When In$_{4}$Au$_{6}$Ba (P$\bar{6}$) is calculated with Eliashberg theory (on r²SCAN's linear response, with PBEsol's spin-orbit correction), the ξ$_{clean}$ is 127 nm, the λ$_{ep}$⟨(ħω)²⟩ in r²SCAN, including any correction for spin–orbit coupling is 52 meV² and the logarithmic average phonon frequency ω$_{log}$ in r2SCAN, including any spin-orbit correction is 5.3 meV. When TaNb5InSb (Pmm2) (spin-orbit: if heavy) is calculated with Eliashberg theory (on r²SCAN's linear response, with PBEsol's spin-orbit correction), the ξ$_{clean}$ is 9 nm, the r2SCAN pairing gap variation over the Fermi surface, with spin-orbit correction if any is 41 % and the λ$_{ep}$⟨(ħω)²⟩ in r²SCAN, including any correction for spin–orbit coupling is 345 meV².